{"formula": "NbTa5Mo6", "sg": "Immm", "case": "at 9 GPa", "xc": "DFT-PBEsol", "V/N [A^3/atom]": 16}
{"formula": "VRuNiSi3 (vanadium ruthenium nickel silicide)", "sg": "Pmm2, no. 25", "xc": "DFT (r2SCAN)", "formation enthalpy [eV/atom]": -0.4}
{"formula": "ordered Ti2Zn0.5Cd0.5", "sg": "Pmmn, no. 59", "xc": "hybrid DFT (HSE06)", "remark": "without LO-TO splitting", "highest optical phonon frequency at Γ [cm^-1]": 314}
{"formula": "PdNO2F6", "sg": "Cmmm, no. 65", "xc": "SCAN", "magnetic moment per atom [Bohr magnetons per atom]": 0.1}
{"formula": "Co21NiPt2", "sg": "Immm", "case": "at 3 GPa", "xc": "DFT (r2SCAN)", "electronic DOS in a window of about ±0.4 eV centered on the Fermi energy [states/eV per atom]": 0.867, "spin polarisation near the Fermi level [%]": -70.15, "highest spin moment of any atom [μ_B]": 1.991}
{"formula": "Ca2SOCl2", "sg": "C2, no. 5", "xc": "HSE06+BSE", "lowest direct exciton binding energy [eV]": 1.701, "energy of the first bright exciton [eV]": 3.515, "index of refraction at 589 nm (excitons included)": 1.927}
{"formula": "RbMg4Sb3 (rubidium magnesium antimonide)", "sg": "P4/mmm, no. 123", "case": "uniaxial strain ∥ [001]: +1%", "xc": "AM05", "theoretical energy band gap [eV]": 0.8}
{"formula": "CsLaCdTe3 (cesium lanthanum cadmium telluride)", "sg": "Cmcm, no. 63", "xc": "B3LYP", "theoretical energy band gap [eV]": 2.9}